First-principles data

Formula, Space group, Theory, Remark, Result
TaV, Cmmm, r2SCAN, -, maximum local moment m_max 1.21 μB; magnetic polarization J 0.00 T; modulus of the electron spin polarization P(EF) 0.00 %; energetic preference for ferromagnetism over the lowest-lying alternative ordering -43 meV per magnetic atom
cubic Pb₃Gd, "Pm-3m, cubic", r2SCAN, -, maximum local moment m_max 7.18 μB; magnetic polarization J 0.00 T; modulus of the electron spin polarization P(EF) 0.00 %; energetic preference for ferromagnetism over the lowest-lying alternative ordering -19 meV per magnetic atom
tetragonal Fe₇Zn₂O₁₂, "I4₁/amd, tetragonal", r²SCAN+U, -, maximum local moment m_max 4.02 μB; magnetic polarization J 1.33 T; energetic preference for ferromagnetism over the lowest-lying alternative ordering -45 meV per magnetic atom
trigonal GaFe₂O₆, "P321, trigonal", r2SCAN, -, maximum local moment m_max 2.89 μB; magnetic polarization J 0.00 T; modulus of the electron spin polarization P(EF) 0.00 %; energetic preference for ferromagnetism over the lowest-lying alternative ordering -15 meV per magnetic atom
La2Ir3Pb5, Ibam, r2SCAN, the magnetic order is undecided, maximum local moment m_max 0.24 μB; magnetic polarization J 0.00 T; modulus of the electron spin polarization P(EF) 0.00 %; energetic preference for ferromagnetism over the lowest-lying alternative ordering -2 meV per magnetic atom
MnNb2Te6, C2/m, r²SCAN+rVV10, -, maximum local moment m_max 3.50 μB; magnetic polarization J 0.00 T; modulus of the electron spin polarization P(EF) 0.00 %; energetic preference for ferromagnetism over the lowest-lying alternative ordering -5 meV per magnetic atom
Mg26PdSe27, Fm-3m, B3LYP, the magnetic order is undecided, maximum local moment m_max 0.99 μB; magnetic polarization J 0.02 T
Y6BiSe3, P21/m, r2SCAN, -, maximum local moment m_max 0.17 μB; magnetic polarization J 0.00 T; modulus of the electron spin polarization P(EF) 0.00 %; energetic preference for ferromagnetism over the lowest-lying alternative ordering -6 meV per magnetic atom
monoclinic Mn₈CoCa₈Si₇O₃₂, "Cm, monoclinic", HSE06, the magnetic order is undecided, maximum local moment m_max 4.26 μB; magnetic polarization J 0.24 T; energetic preference for ferromagnetism over the lowest-lying alternative ordering -20 meV per magnetic atom
monoclinic Sc₁₅NiZn₈O₃₂, "C2/m, monoclinic", HSE06, the magnetic order is undecided, maximum local moment m_max 0.91 μB; magnetic polarization J 0.02 T
TbCuAsO, P4/nmm, HSE06, 4f moments left out, maximum local moment m_max 0.05 μB; magnetic polarization J 0.03 T
triclinic HfFe₈Se₁₅, "P1, triclinic", r2SCAN, -, maximum local moment m_max 3.45 μB; magnetic polarization J 0.00 T; energetic preference for ferromagnetism over the lowest-lying alternative ordering -193 meV per magnetic atom
orthorhombic Sn₈CrCd₇Cu₁₆Te₁₆S₁₆, "Fmm2, orthorhombic", r²SCAN+rVV10, the magnetic order is undecided, maximum local moment m_max 3.37 μB; magnetic polarization J 0.03 T; energetic preference for ferromagnetism over the lowest-lying alternative ordering -1 meV per magnetic atom
hexagonal La₅Si₃, "P6₃/mcm, hexagonal", r²SCAN+rVV10, the magnetic order is undecided, maximum local moment m_max 0.20 μB; magnetic polarization J 0.12 T; modulus of the electron spin polarization P(EF) 34 %; energetic preference for ferromagnetism over the lowest-lying alternative ordering 14 meV per magnetic atom
trigonal AlFeTeO₆, "P-31c, trigonal", HSE06, -, maximum local moment m_max 4.15 μB; magnetic polarization J 0.00 T; energetic preference for ferromagnetism over the lowest-lying alternative ordering -16 meV per magnetic atom
orthorhombic VAl₂O₄, "Imma, orthorhombic", r²SCAN+U, -, maximum local moment m_max 2.13 μB; magnetic polarization J 0.00 T; energetic preference for ferromagnetism over the lowest-lying alternative ordering -229 meV per magnetic atom
cubic Ni₂₀Mn₃P₆, "Fm-3m, cubic", r2SCAN, -, maximum local moment m_max 4.12 μB; magnetic polarization J 0.52 T; modulus of the electron spin polarization P(EF) 1 %; energetic preference for ferromagnetism over the lowest-lying alternative ordering 10 meV per magnetic atom
orthorhombic MoCr₇Ho₈O₃₂, "I222, orthorhombic", r²SCAN+U, 4f moments left out, maximum local moment m_max 1.45 μB; magnetic polarization J 0.15 T; energetic preference for ferromagnetism over the lowest-lying alternative ordering 3 meV per magnetic atom
CrTi2O5, P-1, r²SCAN+U+rVV10, -, maximum local moment m_max 2.43 μB; magnetic polarization J 0.00 T
tetragonal USbAs, "P4/nmm, tetragonal", r²SCAN+rVV10, -, maximum local moment m_max 2.08 μB; magnetic polarization J 0.00 T; modulus of the electron spin polarization P(EF) 0.00 %; energetic preference for ferromagnetism over the lowest-lying alternative ordering -21 meV per magnetic atom
hexagonal Co₁₂Ce₂P₇, "P-6, hexagonal", r2SCAN, -, maximum local moment m_max 1.33 μB; magnetic polarization J 0.33 T; modulus of the electron spin polarization P(EF) 52 %; energetic preference for ferromagnetism over the lowest-lying alternative ordering 16 meV per magnetic atom
orthorhombic MnPaSi, "Pnma, orthorhombic", r2SCAN, -, maximum local moment m_max 2.99 μB; magnetic polarization J 0.00 T; modulus of the electron spin polarization P(EF) 0.00 %; energetic preference for ferromagnetism over the lowest-lying alternative ordering -4 meV per magnetic atom
monoclinic Ni₂U₃Si₇, "Pm, monoclinic", r2SCAN, -, maximum local moment m_max 2.29 μB; magnetic polarization J 0.00 T; modulus of the electron spin polarization P(EF) 0.00 %; energetic preference for ferromagnetism over the lowest-lying alternative ordering -25 meV per magnetic atom
trigonal Eu₂PBr₂, "P-3m1, trigonal", r²SCAN+rVV10, the magnetic order is undecided, maximum local moment m_max 6.56 μB; magnetic polarization J 1.00 T; modulus of the electron spin polarization P(EF) 100 %; energetic preference for ferromagnetism over the lowest-lying alternative ordering 0.0 meV per magnetic atom
FeRhAs4, P2/m, r2SCAN, -, maximum local moment m_max 1.04 μB; magnetic polarization J 0.00 T; modulus of the electron spin polarization P(EF) 0.00 %; energetic preference for ferromagnetism over the lowest-lying alternative ordering -8 meV per magnetic atom
tetragonal PdSr₄Ba₁₁O₁₆, "I4/mmm, tetragonal", r²SCAN0, -, maximum local moment m_max 1.35 μB; magnetic polarization J 0.00 T
rhombohedral TiSc₁₅Mg₈O₃₂, "R-3m, rhombohedral", PBE0, the magnetic order is undecided, maximum local moment m_max 0.68 μB; magnetic polarization J 0.02 T
Nb2Cr2C3, Cmcm, r2SCAN, -, maximum local moment m_max 1.64 μB; magnetic polarization J 0.00 T; modulus of the electron spin polarization P(EF) 0.00 %; energetic preference for ferromagnetism over the lowest-lying alternative ordering -101 meV per magnetic atom
orthorhombic ZnGdKTe₃, "Cmcm, orthorhombic", r2SCAN, -, maximum local moment m_max 7.02 μB; magnetic polarization J 0.00 T; energetic preference for ferromagnetism over the lowest-lying alternative ordering -2 meV per magnetic atom
monoclinic CrCu₁₆Sr₇O₂₄, "Cm, monoclinic", r2SCAN, -, maximum local moment m_max 2.88 μB; magnetic polarization J 0.00 T; energetic preference for ferromagnetism over the lowest-lying alternative ordering -66 meV per magnetic atom
MgMnTi2O6, R3, r²SCAN+U, -, maximum local moment m_max 4.14 μB; magnetic polarization J 0.00 T; energetic preference for ferromagnetism over the lowest-lying alternative ordering -3 meV per magnetic atom
monoclinic W₂NiZnO₈, "P2/c, monoclinic", r²SCAN+U, the magnetic order is undecided, maximum local moment m_max 1.71 μB; magnetic polarization J 0.18 T; energetic preference for ferromagnetism over the lowest-lying alternative ordering 0.0 meV per magnetic atom